Simulation summary

| Crystal | Symmetry | Case | Theory | Result |
|---|---|---|---|---|
| rhombohedral HgZnTe2 | R3m, #160 | +2% biaxial (11-20) strain at constant perpendicular cell length | DFT-PBEsol | mean nearest-neighbour (NN) spacing 2.731 Å; shortest Hg nearest-neighbour distance 2.814 Å; longest Hg–X distance (X = first-shell neighbor) 2.845 Å |
| hexagonal Rb3Sb (trirubidium antimonide) | P6_3/mmc, #194 | in the unit cell of K3Sb | DFT-r2SCAN | mean nearest-neighbour (NN) spacing 3.531 Å; mean first-shell distance at the Rb site 3.851 Å |
| MnCrO4 (manganese(II) chromate) | - | ultrathin sheet | DFT-PBEsol | mean nearest-neighbour (NN) spacing 1.898 Å; geometric thickness (center to center of the outermost atoms) 1.900 Å; a 2.856 Å; b-axis length 4.953 Å; average distance from the Mn site to its 6 nearest neighbors 1.898 Å |
| monoclinic Lu2TaNbO8 | P2, #3 | +2.4% biaxial (010) strain at constant perpendicular cell length | DFT-PBE | mean nearest-neighbour (NN) spacing 1.998 Å; shortest Nb nearest-neighbour distance 1.880 Å; longest Nb–X distance (X = first-shell neighbor) 2.020 Å |
| rhombohedral In3Ga2Sb5 | R3m, #160 | +1.5% biaxial (0001) strain at constant perpendicular cell length | DFT-PBEsol | mean nearest-neighbour (NN) spacing 2.743 Å; shortest In nearest-neighbour distance 2.814 Å; longest In–X distance (X = first-shell neighbor) 2.839 Å |
| trigonal Ba2SbI | P3m1, #156 | in the unit cell of Pb2SbI | DFT-PBEsol | mean nearest-neighbour (NN) spacing 3.178 Å; mean first-shell distance at the Ba site 3.231 Å |
| trigonal Sc5GaN6 | P3m1, #156 | in the unit cell of In5GaN6 | DFT-PBEsol | mean nearest-neighbour (NN) spacing 2.100 Å; average distance from the Sc site to its 4 nearest neighbors 2.136 Å |
| trigonal CdSiAsCl | P3m1, #156 | in the unit cell of CdSiSbCl | rev-vdW-DF2 | mean nearest-neighbour (NN) spacing 2.562 Å; mean first-shell distance at the As site 2.613 Å |
| hexagonal TiSiC2 | P6_3mc, #186 | -4.5% strain along the [1-100] axis, no transverse cell relaxation | DFT-PBE | mean nearest-neighbour (NN) spacing 1.894 Å; shortest C nearest-neighbour distance 1.871 Å; longest C–X distance (X = first-shell neighbor) 2.097 Å |
| spinel LiTi2O4 | - | +4.5% biaxial (001) strain at constant perpendicular cell length | DFT-PBE | mean nearest-neighbour (NN) spacing 2.037 Å; shortest O nearest-neighbour distance 2.024 Å; longest O–X distance (X = first-shell neighbor) 2.120 Å |
| cubic MoGa7 | Fm-3m, #225 | - | DFT-PBEsol | mean nearest-neighbour (NN) spacing 2.830 Å; a 8.005 Å; average distance from the Ga site to its 12 nearest neighbors 2.830 Å |
| Rb2CaHfSe4 | C2/m | +3.6% uniaxial strain along [100], other dimensions held | DFT-PBEsol | mean nearest-neighbour (NN) spacing 2.897 Å; shortest Rb nearest-neighbour distance 3.392 Å; longest Rb–X distance (X = first-shell neighbor) 3.505 Å |
| FeI2 (ferrous iodide) | - | ultrathin sheet, +2% uniaxial strain along the shortest lattice vector | DFT-PBEsol | mean nearest-neighbour (NN) spacing 2.758 Å; geometric thickness (center to center of the outermost atoms) 3.186 Å; shortest Fe nearest-neighbour distance 2.758 Å; longest Fe–X distance (X = first-shell neighbor) 2.782 Å; in-plane transverse strain -0.464 % |
| GeSi7 | Amm2 | +1% uniaxial strain along [001], other dimensions held | DFT-PBEsol | mean nearest-neighbour (NN) spacing 2.367 Å; shortest Ge nearest-neighbour distance 2.395 Å; longest Ge–X distance (X = first-shell neighbor) 2.404 Å |
| Ag5In3Sb4 | Pmm2 | +1.8% shear strain between [001] and [010] | DFT-PBEsol | mean nearest-neighbour (NN) spacing 2.936 Å; shortest Sb nearest-neighbour distance 2.892 Å; longest Sb–X distance (X = first-shell neighbor) 3.314 Å |
| CdZnSn2O6 | R3 | +2.25% shear strain between [1-100] and [0001] | DFT-PBEsol | mean nearest-neighbour (NN) spacing 2.058 Å; shortest Zn nearest-neighbour distance 2.041 Å; longest Zn–X distance (X = first-shell neighbor) 2.347 Å |
| rhombohedral Sn4C3Ge | R3m, #160 | +2.4% biaxial (0001) strain at constant perpendicular cell length | rev-vdW-DF2 | mean nearest-neighbour (NN) spacing 2.277 Å; shortest Sn nearest-neighbour distance 2.220 Å; longest Sn–X distance (X = first-shell neighbor) 2.303 Å |
| Nb4Te3SSe4 | - | ultrathin sheet, +3.2% uniaxial strain along the shortest lattice vector | DFT (LDA) | mean nearest-neighbour (NN) spacing 2.565 Å; geometric thickness (center to center of the outermost atoms) 3.521 Å; shortest Se nearest-neighbour distance 2.549 Å; longest Se–X distance (X = first-shell neighbor) 2.599 Å; in-plane transverse strain -0.501 % |
| Re2HfMoS4Se4 | - | ultrathin sheet | DFT-PBE | mean nearest-neighbour (NN) spacing 2.458 Å; geometric thickness (center to center of the outermost atoms) 3.492 Å; a 3.290 Å; b-axis length 11.38 Å; average distance from the Re site to its 6 nearest neighbors 2.463 Å |
| VCl3 (vanadium trichloride) | - | ultrathin sheet, biaxial in-plane strain ε = +3% | DFT-PBEsol | mean nearest-neighbour (NN) spacing 2.360 Å; geometric thickness (center to center of the outermost atoms) 2.685 Å; shortest Cl nearest-neighbour distance 2.360 Å; longest Cl–X distance (X = first-shell neighbor) 2.360 Å |
| BaAg2PAs | I4mm | on the lattice of BaCu2PAs | DFT-PBEsol | mean nearest-neighbour (NN) spacing 2.677 Å; average distance from the Ag site to its 4 nearest neighbors 2.583 Å |
| rhombohedral CdZnO2 | R3m, #160 | in the unit cell of MgZnO2 | DFT-r2SCAN | mean nearest-neighbour (NN) spacing 1.919 Å; average distance from the Cd site to its 4 nearest neighbors 2.067 Å |
| hexagonal close-packed thulium | - | -3% strain along the [11-20] axis, no transverse cell relaxation | DFT-PBEsol | mean nearest-neighbour (NN) spacing 3.414 Å; shortest Tm nearest-neighbour distance 3.414 Å; longest Tm–X distance (X = first-shell neighbor) 3.517 Å |
| orthorhombic ScBN2 | Pmn2_1, #31 | in the unit cell of InBN2 | DFT-PBEsol | mean nearest-neighbour (NN) spacing 1.689 Å; average distance from the Sc site to its 4 nearest neighbors 2.237 Å |